First-principles data

BaTaTe$_{3}$ (P6$_{3}$/mmc, hexagonal) | PBEsol | lattice parameter along the a axis 7.652 Å | lattice constant c 6.084 Å | crystallographic density D$_{x}$ 7.546 g cm⁻³ | nearest-neighbor distance averaged over all atoms 2.975 Å | minimum first-shell coordination distance d$_{min}$ of Ba 3.678 Å | longest Ba–X distance (X = first-shell neighbor) 3.829 Å
spinel GeFe$_{2}$O$_{4}$, +0.8% uniaxial deformation along [111] | PBE | lattice parameter along the a axis 8.458 Å | crystallographic density D$_{x}$ 5.453 g cm⁻³ | nearest-neighbor distance averaged over all atoms 1.897 Å | minimum first-shell coordination distance d$_{min}$ of O 1.804 Å | longest O–X distance (X = first-shell neighbor) 1.804 Å | average strain perpendicular to the loading direction -0.314 % [measured: unstrained GeFe2O4 (spinel, Fd-3m): density 5.55 g/cm³; unstrained GeFe2O4 (spinel, Fd-3m): a = 8.411 Å]
wurtzite aluminum nitride (P6$_{3}$mc, hexagonal) | PBEsol | lattice parameter along the a axis 3.114 Å | lattice constant c 4.984 Å | crystallographic density D$_{x}$ 3.253 g cm⁻³ | nearest-neighbor distance averaged over all atoms 1.892 Å | minimum first-shell coordination distance d$_{min}$ of Al 1.892 Å | longest Al–X distance (X = first-shell neighbor) 1.904 Å [measured: a = 3.112, c = 4.982 Å (300 K), density 3.26 g/cm³ (hexagonal, theoretical)]
SnSi$_{2}$O$_{6}$ (C2, monoclinic), -3% uniaxial deformation along [100] | PBEsol | lattice parameter along the a axis 8.925 Å | cell length b 4.893 Å | lattice constant c 5.738 Å | crystallographic density D$_{x}$ 3.590 g cm⁻³ | nearest-neighbor distance averaged over all atoms 1.661 Å | minimum first-shell coordination distance d$_{min}$ of O 1.622 Å
CrFeB$_{2}$ (Pmc2$_{1}$, orthorhombic) | PBEsol | lattice parameter along the a axis 2.911 Å | cell length b 4.078 Å | lattice constant c 5.436 Å | crystallographic density D$_{x}$ 6.663 g cm⁻³ | nearest-neighbor distance averaged over all atoms 1.953 Å
In$_{8}$SeS$_{7}$ (P3m1, trigonal), at a pressure of 0.5 GPa | PBE+D3(BJ) | lattice parameter along the a axis 3.874 Å | lattice constant c 32.10 Å | crystallographic density D$_{x}$ 4.862 g cm⁻³ | nearest-neighbor distance averaged over all atoms 2.539 Å | ⟨d⟩ from the In site to its 4 NNs 2.598 Å
CoPdSbAs (Pmm2, orthorhombic), ε$_{biax}$ = +2.4% in the (001) plane | r2SCAN | lattice parameter along the a axis 3.862 Å | cell length b 5.494 Å | lattice constant c 6.535 Å | crystallographic density D$_{x}$ 8.671 g cm⁻³ | nearest-neighbor distance averaged over all atoms 2.506 Å | minimum first-shell coordination distance d$_{min}$ of Pd 2.644 Å
Pt$_{3}$NiGe$_{2}$Si$_{2}$ (Pm, monoclinic) | PBEsol | lattice parameter along the a axis 5.575 Å | cell length b 3.570 Å | lattice constant c 5.942 Å | crystallographic density D$_{x}$ 11.87 g cm⁻³ | nearest-neighbor distance averaged over all atoms 2.411 Å | β angle of the conventional unit cell 90.37 °
LiAgB$_{2}$Si$_{2}$ (P-3m1, trigonal), at a pressure of 6 GPa | PBE | lattice parameter along the a axis 3.389 Å | lattice constant c 7.624 Å | crystallographic density D$_{x}$ 4.216 g cm⁻³ | nearest-neighbor distance averaged over all atoms 2.206 Å | minimum first-shell coordination distance d$_{min}$ of Ag 2.814 Å | longest Ag–X distance (X = first-shell neighbor) 2.892 Å
Bi$_{2}$FeAlO$_{6}$ (C2/m, monoclinic), at a pressure of 4 GPa | PBEsol | lattice parameter along the a axis 5.409 Å | cell length b 5.275 Å | lattice constant c 7.546 Å | crystallographic density D$_{x}$ 9.205 g cm⁻³ | nearest-neighbor distance averaged over all atoms 1.959 Å | minimum first-shell coordination distance d$_{min}$ of Al 1.866 Å
SnSi7C8 (Cm), -3% uniaxial strain along [001] | PBE | lattice parameter along the a axis 21.41 Å | cell length b 3.177 Å | lattice constant c 5.306 Å | crystallographic density D$_{x}$ 3.908 g cm⁻³ | nearest-neighbor distance averaged over all atoms 1.889 Å | minimum first-shell coordination distance d$_{min}$ of Si 1.812 Å
CoNiSi$_{4}$ (P4/mmm, tetragonal), ε$_{biax}$ = +1% in the (001) plane | PBEsol | lattice parameter along the a axis 3.808 Å | lattice constant c 5.275 Å | crystallographic density D$_{x}$ 4.991 g cm⁻³ | nearest-neighbor distance averaged over all atoms 2.309 Å | minimum first-shell coordination distance d$_{min}$ of Co 2.305 Å | longest Co–X distance (X = first-shell neighbor) 2.305 Å
CuVO2F2 (P21/c) | PBE+U | lattice parameter along the a axis 7.119 Å | cell length b 5.217 Å | lattice constant c 7.228 Å | β angle of the conventional unit cell 101.9 °
Ruddlesden-Popper Sr2ZrO4 (I4/mmm), +0.5% uniaxial strain along [110] | r2SCAN | lattice parameter along the a axis 4.129 Å | lattice constant c 12.77 Å | crystallographic density D$_{x}$ 5.041 g cm⁻³ | nearest-neighbor distance averaged over all atoms 2.173 Å | minimum first-shell coordination distance d$_{min}$ of Sr 2.400 Å | longest Sr–X distance (X = first-shell neighbor) 2.400 Å
Ti$_{2}$TaMoSi$_{4}$ (Pmm2, orthorhombic), ε$_{biax}$ = -1.5% in the (001) plane | PBE | lattice parameter along the a axis 2.986 Å | cell length b 8.012 Å | lattice constant c 4.999 Å | crystallographic density D$_{x}$ 6.733 g cm⁻³ | nearest-neighbor distance averaged over all atoms 2.597 Å | minimum first-shell coordination distance d$_{min}$ of Ta 2.654 Å
Mo$_{4}$S$_{5}$Se$_{3}$ (P3m1, trigonal), ε$_{biax}$ = -2% in the (0001) plane | rev-vdW-DF2 | lattice parameter along the a axis 3.152 Å | lattice constant c 25.40 Å | crystallographic density D$_{x}$ 5.934 g cm⁻³ | nearest-neighbor distance averaged over all atoms 2.431 Å | minimum first-shell coordination distance d$_{min}$ of Mo 2.398 Å | longest Mo–X distance (X = first-shell neighbor) 2.520 Å